Calculated properties

With ωB97M-V/C-PCM//B3LYP-D4, we obtain for the aqueous reaction with reactants H2O2 and Ge(GeH3)3(SiH2OH) and products H2O and Ge(GeH3)3(OSiH2OH) (1 M undissociated species in pure water, implicit solvent only) (remark: checked against only a few measurements) a G(products) − G(reactants) at 25 °C of -436.7 kJ mol⁻¹.

With r2SCAN+rVV10, we obtain for the reaction N-H* + RuO4 → N-RuO3(OH)* on Si3N4 (amorphous, 4.3 F and 4.3 NH per nm² of surface) (simulation cell cross-section 1.16 nm²) (remark: this method missed its lab check on barriers; a lower path may exist; its edge-sharing tetrahedra may be unusually reactive; one patch of a glass that a learned potential made; the slab has a lower form) an activation barrier from the adsorbed state of 1.83 eV and an apparent activation energy relative to the separated reactants of 1.25 eV.

Calculations on monoclinic ZrO2 (P21/c) (epitaxially strained to the (001) plane of the polar phase at -3% biaxial strain, in its own lowest-energy orientation) with PBEsol (remark: not checked against measurements) yield a mean strain-clamped static permittivity, electronic plus ionic of 19.3, a clamped out-of-plane static dielectric constant with the long axis normal to the film and the 2-fold axis in-plane of 16.3, a one third of the trace of the optical dielectric tensor of 5.36, a lowest eigenvalue of the clamped static dielectric tensor of 16.1, a middle eigenvalue of the static dielectric tensor at fixed strain of 20.2 and a largest principal static εr at constant strain of 21.5.

Calculations on the Mn-decorated (11-22)[1-100] symmetric tilt grain boundary in hcp Ru (sitting substitutionally on Ru positions, solute excess counted as 4.23 solute atoms per nm²) with LDA yield a moment on the Mn solute atom of 1.86 μB.

With detailed balance with unit sticking on rev-vdW-DF2, we obtain for TiBr4 adsorbed on the Al-terminated (110) surface of γ-TiAl (remark: this method missed its lab check on binding energies) a desorption rate constant at 200 °C, log10(k/s⁻¹) of -7.3, a desorption rate constant at 300 °C, log10(k/s⁻¹) of -3.0 and a desorption rate constant at 400 °C, log10(k/s⁻¹) of -0.1.

With a mean-field microkinetic model on r2SCAN+rVV10//rev-vdW-DF2 (worse than guessing on published processes), we obtain for thermal ALD of Rh on Rh(111) from Rh(acac)(CO)2, then (CH3)2NNH2 (doses: 10 Pa for 2 s then 100 Pa for 10 s, with 5 s purges, acac: acetylacetonate) (remark: this model missed its lab check; the model has no sink for the precursor's carbon, so any that stays limits growth; the slab's lower magnetic state isn't used; no growth of Rh, with solid C favoured; that may be false, as this functional puts deposition too far uphill; not yet steady) a net Rh GPC at 100 °C of 0.00 atoms/nm².

Calculations on the band of the symmetric C-H stretch of CH2 bonded to C and N (the lower in wavenumber of 2 such; one mode per cell) at the reacting site after the step O-H* + Hf(NEtMe)4 → O-Hf(NEtMe)3* + HNEtMe on (101) surface of α-cristobalite SiO2 with 4.9 Q³ silanols/nm² (supercell cross-section 1.6 nm²) with rev-vdW-DF2 (remark: the product may have lower forms) yield a mean bond distance of the stretching bonds of 1.114 Å.

With r2SCAN-D4//ωB97X-D3(BJ), we obtain for the gas-phase dissociative electron attachment e⁻ + RhCp(CO)(NMe3) → RhCp(NMe3)⁻ + CO (remark: not checked against measurements; the double hybrid and the other functionals disagree; a ground state's spin is unsure) a thermodynamic energy threshold E_thr at 0 K of 2.46 eV.

With B2GP-PLYP-D3(BJ)//ωB97X-D3(BJ), we obtain for the gas-phase dissociative ionization e⁻ + GeMe2(tBu) → GeMe(tBu) + CH3⁺ + 2 e⁻ (remark: not checked against measurements) a thermodynamic energy threshold E_thr at 0 K of 11.90 eV.

Calculations on Mo_Cu at the 1/2⟨110⟩ edge dislocation in Cu (space group Fm-3m, #225) (Burgers vector b = 1/2⟨110⟩, ξ = ⟨112⟩, glide on (111), linear defect density of 1 per 8.7 Å) with RPBE on PBEsol geometries (remark: the same calculation in r2SCAN missed its lab check) yield a binding energy to the dislocation (positive = attractive) of 0.08 eV.

Calculations on a free-standing 0.49 nm diameter [110] nanowire of TiN (space group Fm-3m) (6 atoms per repeat, as Ti3N3) with r2SCAN (remark: magnetic here, unlike the bulk, perhaps spuriously) yield an average relaxation-induced bond strain with respect to the ideal as-cut geometry of -5.4 % and a largest center-to-center distance between atoms across the nanowire of 3.3 Å.

With harmonic transition-state theory on RPBE//rev-vdW-DF2, we obtain for the reaction CpH* → (Cp)* + H* on Si-terminated hexagonal MoSi2(10-11) a log10 kf(200 °C) in s⁻¹ of 3.3, a log10 kf(300 °C) in s⁻¹ of 5.0, a log10 kf(400 °C) in s⁻¹ of 6.2, a log10 of the reverse rate coefficient in s⁻¹ per surface site at 300 °C, for unit coverages of the reacting species of 6.3 and a common logarithm of the reaction probability per molecule striking the surface from the gas at 300 °C of -9.7.